Computed values

Q: What does LAK on r²SCAN geometries give for an O atom (bonded to 2 In, 1 Ga and 1 Zn; 2.75 Å from the defect) at an O vacancy holding two H (charge +2; as one H on metal and a hydroxyl; the missing O was bonded to 3 In; nearest metals In at 2.0 Å, In at 2.1 Å, In at 2.3 Å, Zn at 3.1 Å and In at 3.2 Å) in amorphous InGaZnO4 (remark: such values missed their lab check; a learned potential made the glass)?
A: The nuclear quadrupole coupling constant C_Q of ¹⁷O is -1.98 MHz.